Task: estimate the r2SCAN meta-GGA result for an interstitial hydrogen atom next to hafnium-site tungsten in HfZrO4 (Pc) (polar orthorhombic polymorph, Hf/Zr ordered in alternate (001) layers, net charge -1, local symmetry C1).
Answer: bond length H-W (at the defect) 1.706 Å and net spin moment 2 μB

Task: estimate the RPBE on rescaled r2SCAN geometries result for a free-standing 1.27 nm thick (10-10) film of Ti (P63/mmc) (10 atomic layers, both faces Ti-terminated and cut 0.85 Å above the next layer) (remark: functionals differ widely on its moments).
Answer: largest atomic magnetic moment 0.42 μB, lowest atomic magnetic moment (negative if opposed to the largest) -0.06 μB and net sum of the atomic magnetic moments (per 10-atom cell) 1.38 μB

Q: What does optB88-vdW//rev-vdW-DF2 give for the reaction Ru(dmpd)2* + O* → Ru(CH3C(CH)CHC(CH2)CH3)(dmpd)* + OH* on Ru(0001) precovered with 7.5 O per nm² (1.59 nm² cell, dmpd: 2,4-dimethylpentadienyl) (remark: the same calculation in rev-vdW-DF2 missed its lab check on clean surfaces' barriers; the clean surface's cell may differ in width)?
A: The energy of the transition state less that on the clean surface, both relative to the gas is 0.63 eV.

Q: What does rev-vdW-DF2 give for atomic Cl adsorbed on Si-terminated CoSi2(111) precovered with 9.0 Cl per nm² (slab area 1.12 × 10⁻¹⁴ cm² per cell) (remark: the surface itself rearranges; the layer rearranges into a higher form than its reference, and a lower one may exist; may include a further rebuilding of the surface)?
A: The shortest bond from adsorbate Cl to surface Si is 2.07 Å.

Q: What does r2SCAN meta-GGA give for an interstitial hydrogen atom next to phosphorus-site nitrogen in zincblende InP (F-43m) (charge +1, C3v symmetry, atom: the defect's N, with 1 H and 3 In as neighbours)?
A: The single-atom (Einstein) wavenumber (stiffest axis, with all other atoms held) is 902 cm-1, the single-atom (Einstein) wavenumber (middle axis, with all other atoms held) is 449 cm-1 and the single-atom (Einstein) wavenumber (softest axis, with all other atoms held) is 447 cm-1.

Task: estimate the HISS result for an N vacancy near the interface of Si3N4 on the polar faces of GaN (amorphous Si3N4 on GaN(000-1) (N face), interface no. 2, 1.4 Å from the interface into the Si3N4) (remark: one site in one model; shallow levels aren't counted).
Answer: stable charge with the Fermi level at the VBM of GaN 1 e and stable charge with the Fermi level at the CBM of GaN -1 e

Q: What does LAK on r2SCAN geometries give for an O atom (bonded to 3 In and 1 Ga; 2.41 Å from the defect) at an O vacancy holding one H (charge +1; as H on metal; the missing O was bonded to 1 In and 2 Ga; nearest metals Ga at 1.9 Å, In at 2.2 Å, Ga at 2.4 Å, Ga at 2.9 Å and Ga at 3.5 Å) in amorphous indium-gallium oxide (1:1 In:Ga) (remark: such values missed their lab check; a learned potential made the glass; the sign means little, as η is near 1)?
A: The quadrupole coupling C_Q of ¹⁷O is -2.64 MHz.

Q: What does r2SCAN-D4//ωB97X-D3(BJ) give for gaseous Hf(O)H2 (name: dihydridooxohafnium)?
A: The adiabatic electron affinity is 1.51 eV.

Task: estimate the DFT-LDA result for a parallel bilayer of Sb2Te3 in AbCaB CaBcA stacking (sites lettered from the bottom, anions in capitals) (remark: not checked against measurements).
Answer: valence band maximum relative to the vacuum above -4.834 eV and conduction band minimum relative to the vacuum above -4.485 eV

Q: What does r2SCAN meta-GGA give for boron-site silicon in hexagonal HfB2 (P6/mmm) (rich limits from the elemental reference phases or the onset of spontaneous vacancy formation, neglecting secondary compound phases) (remark: not checked against measurements; may not be converged with the cell's size)?
A: The solution energy (Hf-rich, Si from bulk Si) is 1.21 eV and the solution energy (B-rich, Si from bulk Si) is 2.82 eV.

Task: estimate the DFT (PBEsol) result for Sn_3 cluster on the clean GaAs(110) surface (lowest-lying isomer found, unreacted with the support) (remark: the same calculation in r2SCAN+rVV10 missed its lab check; the program warned about an electronic state; the flat form isn't level).
Answer: binding energy per atom against free atoms (positive if bound) 3.13 eV

Q: What does r2SCAN meta-GGA give for a Ga atom (bonded to 5 O; 2.93 Å from the defect) at interstitial H (charge -1; as H on metal; nearest metals In at 1.8 Å, Ga at 2.4 Å, Ga at 2.9 Å, In at 2.9 Å and Zn at 3.0 Å) in amorphous In-Ga-Zn-O (In:Ga:Zn = 3:2:1) (remark: not checked against measurements; a learned potential made the glass; usually not the lowest form at this charge; without the cell's charged background, about 0.2 eV higher per unit of positive charge; with the core hole its sign may differ)?
A: The initial-state Ga 1s binding-energy shift (relative to its element's mean in the defect-free film) is -0.24 eV and the initial-state Ga 1s binding-energy shift (relative to the same atom without the defect) is 0.00 eV.

Q: What does PBE0-D3(BJ)/SMD//B3LYP-D4 with no outer waters give for the aqueous conversion of [Ta(C7H4O3)(OH)3(H2O)] (distorted octahedral, singlet, ligand bound by 1 carboxyl O and 1 phenolic O) to [Ta(C7H5O3)(OH)4(H2O)] (octahedral, singlet, ligand bound by 1 carboxyl O, protonated at phenolic O) (balanced by liquid water; ligand, in any protonation state: salicylate) (remark: not checked against measurements)?
A: The standard Gibbs energy change at 25 °C is 14.4 kJ/mol.

Task: estimate the r2SCAN on r2SCAN+rVV10 geometries result for the reaction Si-O + HCl → Si-Cl + H-O of one molecule with one Si-O bond in a-Al2SiO5 (single site picked for low TS energy, d(Si–O) = 1.57 Å, attacked Si coordination 4 O, leaving O coordination 1 Si + 1 Al, ∠Si–O–Al = 134°) (remark: not checked against measurements; a learned potential made the glass; other bonds change too; the search is unsure in glasses with a metal; includes a lasting rearrangement of the glass).
Answer: energy of the molecule beside the bond before it reacts (relative to the free gas and the empty glass) 0.58 eV

Task: estimate the PBEsol on r2SCAN+rVV10 geometries result for a short-circuited metal-insulator-metal stack (metal: Pt(111), insulator: wurtzite Al0.67Sc0.33N(0001)) (8 cation monolayers, zigzag cation ordering, fcc Pt electrodes strained to the film's in-plane lattice, abrupt single-domain, electrode metal of the first plane at the top interface swapped for Nb, P pointing from the bottom interface toward the top one) (remark: not checked against measurements; an electrode reconstructed).
Answer: shift of the top interface's electron barrier from the unmodified interface's -0.50 eV

Task: estimate the r2SCAN+rVV10 result for the reaction Sn(THF)* + THF(g) → Sn(THF)2* at a top Sn atom (originally bonded to 6 F) on SnF4 (001) (periodic surface cell, 1.65 nm² in area) (remark: not checked against measurements; a state may be metastable).
Answer: reaction energy of the ligand's uptake -0.45 eV

Task: estimate the LAK on r2SCAN geometries result for a Ga atom (neighbours O at 1.83, 1.89, 1.97, 1.99 and 2.02 Å; nearest metal Ga at 2.81 Å; 6.76 Å from the defect) at an O vacancy holding one H (charge 0; as H on metal; the missing O was bonded to 2 Ga and 1 Zn; nearest metals Zn at 1.8 Å, Ga at 2.0 Å, Ga at 2.8 Å, Ga at 3.7 Å and Ga at 4.0 Å) in amorphous InGaZnO4 of low density (5.24 g/cm³) (remark: not checked against measurements; a learned potential made the glass; the isotropic part lacks core polarization; this form is never the stable one in HSE06).
Answer: isotropic ⁶⁹Ga hyperfine coupling 53.6 MHz, principal ⁶⁹Ga hyperfine value (smallest in size) 51.2 MHz, principal ⁶⁹Ga hyperfine value (middle in size) 52.2 MHz and principal ⁶⁹Ga hyperfine value (largest in size) 57.5 MHz

Task: estimate the HSE06 hybrid DFT result for indium-site silver in cubic In2O3 (charge +1, spin 1/2, on the In site with 6 O at a mean 2.18 Å, about Ci symmetry, nucleus: O with 1 Ag at 2.04 Å and 3 In at 2.21 to 2.26 Å, 2.04 Å from the atom with the most spin, mean of 4 alike).
Answer: isotropic ¹⁷O hyperfine coupling a -9.35 MHz, axial ¹⁷O hyperfine coupling b (A∥ = a + 2b) -6.64 MHz, quadrupole coupling eQVzz/h of ¹⁷O -7.51 MHz, field-gradient asymmetry η 0.23, net spin on the atom (in its Voronoi cell) 0.036 electrons and net s spin on the atom (in its PAW sphere) 0.001 electrons

Task: estimate the r2SCAN+rVV10 on rev-vdW-DF2 geometries result for an ordered monolayer of the thiol C6H5F9S (R-SH → RS* + H*, R = 1H,1H,2H,2H-perfluorohexyl, H* on a surface anion) on pristine GaN(10-10) (molecular coverage 2.43 nm⁻², 2 per periodic cell) (remark: not checked against measurements).
Answer: reaction energy per molecule (from the uncoated surface and the gas, negative if favourable) -3.38 eV

Q: What does HSE06 on r2SCAN geometries give for an In atom (with a share of the trapped electrons; neighbours O at 2.21, 2.24, 2.36 and 2.37 Å; nearest metal In at 3.07 Å; 2.1 Å from the defect) at an O vacancy holding one H (charge -1; as H on metal; the missing O was bonded to 3 In and 1 Zn; nearest metals In at 2.1 Å, Zn at 2.3 Å, In at 2.4 Å, In at 2.4 Å and In at 3.1 Å) in amorphous In-Ga-Zn-O (In:Ga:Zn = 1:3:6) (remark: such values missed their lab check, which had only other elements; a learned potential made the glass; it may ionize in a larger cell; metals trap two of the electrons, and in HSE06 such forms are almost never as stable as charge +1)?
A: The quadrupole coupling C_Q of ¹¹⁵In is -207 MHz and the field-gradient asymmetry η is 0.53.

Q: What does RPBE give for boundary diffusion of N along the Σ13 (431)[-111] symmetric tilt GB in body-centered cubic Mo (remark: the same calculation in r2SCAN missed its lab check)?
A: The activation energy including any defect formation (along [-111]) is 0.84 eV, the activation energy including any defect formation (along [2-57]) is 1.13 eV, the activation energy in the easiest direction minus the bulk's is 0.15 eV and the activation energy in the easiest direction minus the bulk's, plus the segregation energy is -1.37 eV.

Q: What does HISS give for F-doped amorphous In-Zn-O (one F_O, In:Zn = 1:3) (at the oxygen position bound to zinc at 1.95, 2.00 and 2.03 Å and to indium at 2.05 Å before defect formation) (remark: a learned potential made the glass; not checked against measurements; one site in one model; includes a lasting rearrangement of the glass)?
A: The reaction energy of filling the O vacancy (negative if favourable) (from ½F2, charge 0 when empty and +1 when filled, Fermi level at the conduction band minimum) is -4.51 eV and the reaction energy of filling the O vacancy (negative if favourable) (from ½F2, charge +2 when empty and +1 when filled, Fermi level at the conduction band minimum) is -5.42 eV.

Q: What does r2SCAN meta-GGA give for He migration by the interstitial mechanism in RhAl (Pm-3m) (at the highest saddle for diffusion in three dimensions, He next to 2 Al and 2 Rh)?
A: The shortest He-Al distance is 1.89 Å, the shortest He-Rh distance is 1.97 Å, the distance of He from the nearest ideal Al site is 1.63 Å and the length of He's hop is 1.50 Å.

Q: What does DD-PBE0 give for a substitutional H on an O site in amorphous indium silicon oxide (In/Si = 14/1) (site average) (remark: a learned potential made the glass; not checked against measurements; some of its traps are shallow in r2SCAN, and may ionise in a larger cell; leaves out sites that trap nothing; at some sites another trap is over 1 eV lower)?
A: The transition level below conduction band (+1/-1) is -0.80 eV and the transition level below conduction band (+1/-1, after any downhill hop at each charge) is -1.03 eV.

Q: What does rev-vdW-DF2 give for a single W adatom on θ-TaN(0001), with a full layer of NH in the places of the next N (remark: the adatom is metastable, as it's lower once it enters or rearranges the surface; it has partly or wholly broken a bond of the surface; an idealized termination)?
A: The distance to the nearest H atom (at its lowest site) is 1.79 Å, the height above the clean surface's outermost atom (at its lowest site) is -0.01 Å, the Bader charge (at its lowest site) is 1.72 e and the magnitude of its Hirshfeld spin moment (at its lowest site) is 0.19 μB.

Q: What does LAK on r2SCAN geometries give for an O atom (bonded to 4 In; 2.77 Å from the defect) (the lower in coupling of 2 such) at an O vacancy holding two H (charge +2; as one H on metal and a hydroxyl; the missing O was bonded to 3 In and 1 Ga; nearest metals In at 2.1 Å, Ga at 2.2 Å, In at 2.2 Å, In at 2.5 Å and In at 3.4 Å) in amorphous indium-gallium oxide (3:1 In:Ga) (remark: such values missed their lab check; a learned potential made the glass)?
A: The quadrupole coupling C_Q of ¹⁷O is -1.56 MHz.

Q: What does rev-vdW-DF2 on r2SCAN+rVV10 geometries give for one Ta atom on free-standing pristine monolayer WSe2 in the 1H phase, under 4% biaxial tension (remark: not checked against measurements; may not be converged)?
A: The barrier to pass through the sheet from its deepest site is 4.52 eV.

Q: What does HSE06 hybrid DFT give for defect complex of an oxygen vacancy and an added fluorine atom near the a-HfO2/a-InGaZn4O7 heterointerface (at a depth of 0.2 Å in amorphous HfO2 from interface 1) (remark: one site in one model; the defect moves or rebonds away from this site; its depth differs with its charge)?
A: The intrinsic atomic orbital (IAO) charge of the F atom (charge state +1) is -0.48 e.

Task: estimate the RPBE ΔSCF on r2SCAN+rVV10 geometries result for a surface Cu atom (bonded to 9 Cu, and to P of the adsorbate; 0.3 Å above the adsorbate-free surface's top heavy atom) beside intact adsorbed P(NMe2)3 on bare Cu(111) (coverage 1.14 per nm²) (remark: its lab check passed, but had no case like this).
Answer: core-level Cu 2p3/2 binding energy (from the Fermi level, calibrated to one measured line) 932.97 eV and core-level Cu 2p3/2 binding-energy shift (relative to the substrate's own line) 0.16 eV

Task: estimate the B3LYP-D4/C-PCM result for TS2 for cleavage of the Ga–P bond of the GaP model cluster GaCl2(H2O)-PH2 by HCl in water (3 further explicit waters, etchant at 1 mol/L, its parts already together, a path on which the metal first binds the new group; at this point: Ga-Cl forms) (remark: the vibrations don't confirm a saddle).
Answer: magnitude of the imaginary frequency 25 cm-1

Task: estimate the r2SCAN meta-GGA result for cubic ZrC (Fm-3m) (sheared along [1-10] on (110), cell otherwise free to relax).
Answer: lowest phonon frequency (over a small supercell's wavevectors without the translations, negative if imaginary, at 7% shear strain) 4.08 THz and lowest phonon frequency (over a small supercell's wavevectors without the translations, negative if imaginary, at 10.5% shear strain) 0.80 THz

Q: What does transition-state theory on HSE06-D3(BJ)//r2SCAN+rVV10 give for the reaction H(g) + F* → HF(g) (abstraction by a radical) at a surface Si atom at a step's edge on H-covered 4H-SiC(000-1) with bilayer steps, apart from the reacting sites (Si-H at a neighbouring site, 2.62 nm² periodic surface cell) (remark: r2SCAN+rVV10 missed its lab check on barriers)?
A: The log10 of the rate of crossing the barrier in s⁻¹ (from the gas at 1 Torr, per free site, 1100 °C) is 0.2, the log10 of the rate of crossing the barrier in s⁻¹ (from the gas at 1 Torr, per free site, 1350 °C) is 1.1 and the log10 of the rate of crossing the barrier in s⁻¹ (from the gas at 1 Torr, per free site, 1600 °C) is 1.8.